First-principles data

α-cristobalite SiO₂(101) with a single-silanol surface concentration of 4.9 × 10¹⁴ cm⁻², reaction Ga-O-H* + ZnEt2 → Ga-O-ZnEt* + C2H6 (next cycle's ligand exchange; following O-H* + GaMe3 → O-GaMe2* + CH4 and then O-GaMe2* + H2O → O-GaMe(OH)* + CH4 and then O-GaMe(OH)* + H2O → O-Ga(OH)2* + CH4; the grafted Ga is bonded to one O and one OH of the surface), simulation cell of area 1.63 nm² | RPBE//r2SCAN+rVV10 (remark: r2SCAN+rVV10 missed its lab check on barriers; the starting surface has a lower form) | activation barrier (from the adsorbed state) 1.10 eV | transition-state energy (relative to the separated reactants) 1.25 eV | reverse barrier (from the adsorbed products) 1.87 eV | overall barrier (largest rise from any state to a later one, desorption included) 1.25 eV
amorphous In-Ga-O with In:Ga = 3:1, O atom (bonded to 3 In; 3.94 Å from the defect) at an O vacancy (charge +2; the missing O was bonded to 2 In and 1 Ga; nearest metals Ga at 2.3 Å, In at 2.5 Å, In at 2.5 Å, Ga at 2.6 Å and In at 2.9 Å) | LAK on r2SCAN geometries (remark: such values missed their lab check; a learned potential made the glass) | quadrupole coupling C_Q of ¹⁷O 2.61 MHz